DFT results

GGA-PBEsol predicts that a 2D slab of HfS<sub>2</sub> (hafnium disulfide) has a lattice parameter a of 3.590 Å and a z<sub>max</sub> − z<sub>min</sub> of the atomic positions of 2.890 Å.
vdW-DF-cx predicts that KLaTi2O6 (space group I-42m) (remark: doubtful) has an electron effective mass m* of 1.03 m_0.
GGA-PBEsol gives the (11-20) surface of AuCuSn2 (space group P-6m2) (10.6 Å film) (remark: doubtful) a near-Fermi-level density of states (DOS, window half-width ≈ 0.2 eV) of 0.399 states/eV per atom.
GGA-PBEsol gives a (11-20)-oriented HgS<sub>2</sub>Zn surface (space group P3m1, trigonal) (7.9 Å thin film) a calculated E<sub>gap</sub> of 1.55 eV.
PET-OMat-S (machine-learned potential) predicts that a (11-20)-oriented AsINi<sub>2</sub> surface (space group P-6m2, hexagonal) (5.6 Å thin film) has a surface energy σ of 0.29 J m⁻².
GGA-PBE gives a neutral Li interstitial in KNbO3 (space group Amm2) (30-atom cell) a maximum displacement of a host atom from its unrelaxed position of 0.355 Å.
GGA-PBE predicts that a film, in (010) orientation, of CoTe<sub>2</sub> (cobalt ditelluride) (thickness ≈ 9 Å) has a near-Fermi-level density of states (DOS, window half-width ≈ 0.2 eV) of 0.625 states/eV per atom.
r²SCAN predicts that GePt<sub>2</sub>SiTi<sub>2</sub> (space group R3m, rhombohedral) has an orientationally averaged effective hole mass (harmonic average) of 0.654 m_0.
DFT-LDA gives a Se-on-Te substitution (Se<sub>Te</sub>) in TaTe<sub>2</sub> (tantalum ditelluride) (space group P6<sub>3</sub>/mmc, hexagonal) (1 out of 16) (remark: doubtful: it includes the strain energy of another functional's geometry) a substitutional energy of -0.81 eV.
r²SCAN predicts that a (1 1 0)-oriented NiPtRu<sub>2</sub> surface (space group P4mm, tetragonal) (3.8 Å thin film) has a near-Fermi-level density of states (DOS, window half-width ≈ 0.2 eV) of 1.431 states/eV per atom.
PET-OMat-S (machine-learned potential) predicts that Hf2ZrC2N (space group C2/m) has an atomic volume of 12.4 A^3/atom.
AM05 gives InGaAl2N4 (space group P-42m) a calculated maximum gap around the Fermi energy of 2.032 eV and a calculated energy of the lowest unoccupied state relative to the highest occupied state of 2.032 eV.